First-principles data

Crystal  Space group  System  Functional  Remark  Result
W  Pm-3n  Zn migration by the vacancy mechanism, on W's site, paired with a vacancy of W  r²SCAN  not checked against measurements  migration barrier in all three dimensions 3.07 eV; highest transition-state energy among the impurity hops, referenced to the ground-state impurity–vacancy complex 1.50 eV; E$_b$(solute–vacancy), with E$_b$ > 0 for attraction 0.22 eV
reactant complex of the gas-phase ligand exchange Ru(Me-amd)2(CO)2 + BCl3 → Ru(Me-amd)Cl(CO)2 + BCl2N(C(CH3)(NCH3))(CH3)  -  singlet; Me-amd: N,N'-dimethylacetamidinate  ωB97M-V//ωB97X-D3(BJ)  not checked against measurements  enthalpy at 298 K with respect to the infinitely separated reactants -129.7 kJ/mol
substitutional In on an Hf site near the amorphous HfO$_2$/amorphous InGa$_3$Zn$_2$O$_8$ interface  -  d = 0.4 Å from interface 1 into a-HfO$_2$, local coordination 6 × O  HSE06  one site in one model  total spin moment in charge state +1 0.00 μB; minimum bond length at the In atom (In–O bond), charge state +1 2.016 angstrom; IAO atomic charge of In for the defect in charge state +1 1.15 e
Si2CN4  Aea2  interstitial Fe  HSE06  -  nearest-neighbour Fe–N distance, charge state +2 2.11 angstrom; nearest-neighbour Fe–N distance, charge state +1 1.98 angstrom; nearest-neighbour Fe–N distance, charge state 0 1.88 angstrom; nearest-neighbour Fe–C distance, charge state -1 1.97 angstrom; nearest-neighbour Fe–C distance, charge state -2 1.90 angstrom; nearest-neighbour Fe–C distance, charge state -3 1.82 angstrom
alpha-cristobalite SiO$_2$ (101) surface carrying 4.9 × 10¹⁴ single silanols/cm²  -  band of the Si-O stretch of OH bonded to Si (mixed with the bend of OH bonded to Si; motion of the slab's own bonds; 6 modes per cell) at the reacting site before the step O-H* + Mo(NtBu)2(NMe2)2 → O-Mo(NtBu)2(NMe2)* + HNMe2, cell area 1.6 nm²  r²SCAN+rVV10  such values missed their lab check in r2SCAN+rVV10  harmonic vibrational frequency (intensity-weighted average) 916 cm⁻¹; harmonic frequency ω of the deuterated analog (D for H) 880 cm⁻¹
Zr substituting for one Co atom at a depth of 2.1 Å in Al/Co-terminated CoAl(110)  -  -  r²SCAN+rVV10 on rescaled rev-vdW-DF2 geometries  the same calculation in rev-vdW-DF2 missed its lab check on pure metals; the slab may have a lower magnetic state  incorporation energy of Zr in place of Co with respect to crystalline Zr and ferromagnetic crystalline Co 1.34 eV; segregation energy E$_{seg}$ with respect to the same type of site at a depth of 4.1 Å (negative if this site is favoured) -1.83 eV
gaseous Zr(SiMe3)(OMe)3  -  name: trimethoxo(trimethylsilyl)zirconium  ωB97X-D3(BJ)  -  zero-point energy 6.426 eV
amorphous Si$_2$N$_2$O with surface concentrations [NH$_2$] = 1.7 nm⁻², [OH] = 3.4 nm⁻² and [NH] = 3.4 nm⁻²  -  etch step (*O)SiF3 + HF(g) + HF(g) → *OH + HF(g) + SiF4(g) (HF breaking the last Si-O back bond, with a second HF as the proton's relay; once the site has reacted with 2 HF; the site also has a dative bond to *NH2), the Si whose 1.77 Å bond is severed, initially bonded to F (1.64, 1.64, 1.67 Å), N (1.75 Å) and O (1.77 Å), simulation cell of 1.18 nm²  r²SCAN+rVV10  its edge-sharing tetrahedra may be unusually reactive; one patch of a glass that a learned potential made; one site of one small amorphous model; the reference surface relaxed to a lower form; the surface is metastable, as it has a lower form  highest occupied orbital energy ε$_{HOMO}$ of the slab relative to E$_{vac}$ (post-step, any volatile product removed) -5.26 eV; lowest unoccupied orbital energy ε$_{LUMO}$ of the slab relative to E$_{vac}$ (post-step, any volatile product removed) -0.99 eV; Δμ per cell along the outward normal (final minus initial surface, any gaseous product removed) 0.55 e Å
two-layer GaSe in parallel orientation (lower layer AbbA, upper layer BccB)  -  biaxial strain of -2%, stacking sequence read from the bottom up, capital letters denote anions  HSE06 on r²SCAN+rVV10 geometries  not checked against measurements  valence band edge vs. the vacuum level above the top surface (at 0.17 of the way along Γ→K) -6.110 eV; layer 1 character of the valence-band maximum (bottom layer = 1) 49 %; layer 2 character of the valence-band maximum (bottom layer = 1) 51 %; E$_{CBM}$ at M w.r.t. the vacuum above the top surface -3.382 eV; proportion of the conduction-band-edge state localised in layer 1 from the bottom 54 %; proportion of the conduction-band-edge state localised in layer 2 from the bottom 46 %
amorphous In-Ga-Zn oxide (In:Ga:Zn = 2:1:1)  -  H atom (neighbours In at 1.87 Å (which has 5 O), In at 1.94 Å (4 O); nearest O at 2.62 and 2.74 Å) at an O vacancy with one H 2.2 Å away (charge -1; as H on metal; the missing O was bonded to 1 In and 2 Ga; the metals nearest to the vacant site are Ga at 1.0 Å, Ga at 1.8 Å, In at 2.7 Å, In at 3.0 Å and Zn at 3.4 Å)  LAK on r²SCAN geometries  such values missed their lab check, which had only other elements; a learned potential made the glass; metals trap two of the electrons, and in HSE06 such forms are almost never as stable as charge +1  C_Q (e²qQ/h) of ²H 0.064 MHz; quadrupolar asymmetry parameter η$_Q$ 0.14
reaction Sc(Me-amd)Cp2(g) + 1/2 Si2Cl6(g) → ScSi(s) + 2 CpH(g) + 2 C2H2(g) + N2(g) + 3 HCl(g)  -  Me-amd: N,N'-dimethylacetamidinate  r²SCAN+rVV10//rev-vdW-DF2  this method missed its lab check, putting depositions too far uphill  reaction energy without zero-point or thermal corrections 11.54 eV; reaction free energy at 200 °C with each gas at 1 bar 6.30 eV; reaction free energy at 300 °C with each gas at 1 bar 5.35 eV; reaction free energy at 400 °C with each gas at 1 bar 4.41 eV
gas-phase ion-pair formation e⁻ + Ti(GeH3)(NMe2)3 → Ti(NMe2)3⁺ + GeH3⁻ + e⁻  -  -  ωB97M-V//ωB97X-D3(BJ)  not checked against measurements  thermochemical threshold at 0 K 6.49 eV
Br-Si(100)(2×1) with one Si-Br bond on each dimer atom  -  one impact of a neutral 50 eV Ar atom, polar angle 55° from the surface normal, flight line 1.80 Å from Br 2.1 Å over the top and 1.84 Å from Br 2.1 Å over the top, slab temperature 0 K, depth = distance below the highest host atom, negative if above  r²SCAN molecular dynamics  one trajectory, not a mean  distance from the projectile to the nearest atom at 26 fs 2.28 angstrom; distance from the projectile to the nearest atom at 30.4 fs 1.99 angstrom; distance from the projectile to the nearest atom at 77.1 fs 2.25 angstrom; distance from the projectile to the nearest atom at 104.2 fs 1.52 angstrom; distance from the projectile to the nearest atom at 133.9 fs 2.82 angstrom; distance from the projectile to the nearest atom at 224.8 fs 3.73 angstrom
P21/c Hf$_{0.5}$Zr$_{0.5}$O$_2$ with 6.25% of the cations replaced by Si and 6.25% by Ce  -  relaxed lattice parameters and positions (zero stress), one Hf$_{14}$Zr$_{14}$Si$_2$Ce$_2$O$_{64}$ SQS, no configurational averaging  HSE06 on r²SCAN+rVV10 geometries  not checked against measurements; the monoclinic phase is strongly distorted  calculated bandgap (counting any defect levels) 4.02 eV
pre-reactive complex for the protonolysis reaction Pt(NH$_2$)F$_5$ + NH$_3$ → Pt(NH$_2$)$_2$F$_4$ + HF in the gas phase  -  triplet state  ωB97X-D3(BJ)  -  entropy with respect to the infinitely separated reactants (298 K, 1 bar) -135.7 J/(mol K); F–N distance for the extra bond between the two reactants 2.18 angstrom; MBO(F–N) for the additional bond between reactants 1 and 2 0.25; Hirshfeld group charge Q of the atoms originating from the first reactant -0.49 e; α minus β electron population on the first reactant's atoms 1.18
(001) Si$_2$Zr surface  Cmcm  C49 structure, axes c < a < b, 18.3 Å slab, relaxed in the 1×1 cell, cut between atomic planes 1.83 Å apart, with Zr and Si outermost on both sides, for the Si atom 0.23 Å below the outermost atom  r²SCAN  -  outward displacement from the ideal bulk position -0.10 angstrom; lateral atomic relaxation from the bulk-truncated position 0.03 angstrom; Bader charge -0.59 e; minimum Si-Si distance 2.475 angstrom
layered hexagonal phase of AlN containing zinc at 16.7% and zirconium at 16.7% of the cation sites, constrained to stay flat  -  epitaxially strained to the (0001) plane of the wurtzite phase at +2% biaxial strain, single Al$_{32}$Zn$_8$Zr$_8$N$_{48}$ SQS  r²SCAN  not checked against measurements  relative energy (wurtzite film = 0) 206.8 meV per formula unit
clean TiO$_2$ anatase (101)  -  reaction SiH3* → SiH2* + H* (further dissociation; following SiH3(NiPr2) → SiH3* + NiPr2*; the grafted Si is bonded to one O of the surface), 1.16 nm² surface cell  transition-state theory on ωB97M-V//r²SCAN+rVV10  not checked against measurements  log10 of the rate constant in s⁻¹ at 100 °C 0.6; log10 of the rate constant in s⁻¹ at 200 °C 3.1; log10 of the rate constant in s⁻¹ at 300 °C 4.7; log10 of the rate constant in s⁻¹ at 400 °C 5.8
the gas-phase oxidative addition RhCp + HF → RhHCpF  -  -  CCSD(T)//ωB97X-D3(BJ)  the same calculation in ωB97M-V missed its lab check on activation energies; its basis overbinds saddles with such heavy atoms, so the barrier is probably too low  ΔH‡(298 K) relative to separated reactants on the triplet surface 38.6 kJ/mol
nitrogen incorporated in place of oxygen in an amorphous In-Ga-O network (In-to-Ga ratio of 1 to 5)  -  in place of an O atom that had three Ga nearest neighbors at 1.84, 1.91 and 1.95 Å  r²SCAN  a learned potential made the glass; not checked against measurements, and a related check on crystals missed; a single hole may be bound too weakly; one site in one model  effective Hubbard correlation energy U of the defect 0.35 eV
MgO  -  B$_{Mg}$ defect, charge -1, C4v symmetry, local vibrational mode: the only one, mainly a stretch of O-B  RPBE at r²SCAN's lattice  its lab check passed, but had no case like this  harmonic frequency ω 977 cm⁻¹
reaction RhCp(CO)2* + O* → Rh(cyclo[CCHCHCHCH])(CO)2* + OH* on Rh(100)  -  -  optB88-vdW//rev-vdW-DF2  the same calculation in rev-vdW-DF2 missed its lab check; an adsorbate's ring lies on the surface, and has nearly left its metal  energy barrier measured from the isolated adsorbed reactants 1.20 eV
bare β-Ga2O3(010)  -  etch step *OH + *OH → *O + H2O(g) (H2O forming from OH and a neighbouring OH; once the site has reacted with 2 HCl), 1.37 nm² cell  r²SCAN+rVV10  the saddle covers only a later part of the step; the surface is metastable, as it has a lower form  O-H distance at the transition state (a bond that the reaction forms) 1.03 Å; scissile O–H bond length in the transition structure 1.58 angstrom; O-Ga bond length at the saddle point, shorter of two broken bonds 1.98 angstrom; O···Ga distance in the TS, longer of the two bonds that break 3.66 angstrom
rock salt AlN with B on 4.17% of the cation sites and Lu on 4.17% of the cation sites  -  stress-free, one quasi-random Al44B2Lu2N48 cell  PBEsol  not checked against measurements  unit-cell parameter a 4.090 angstrom